Simulation summary

r²SCAN, with HSE06's ε∞ gives Mg4Mo2O9 in C2/c a static dielectric constant of 15.7.